Computed values

r2SCAN+rVV10 predicts that a Tm(0001) (P6₃/mmc)/Rb₂PtS₂(011) (Immm) junction (remark: this method failed a lab check: work of separation) has a work of separation of 1.01 J/m2. r2SCAN+rVV10 predicts that a MgB₄(100) (Pnma)/Bi₂Te₂Se(0001) (R3̄m) junction has a work of separation of 0.40 J/m2 and a minimum distance across the interface d_min of 2.73 Å.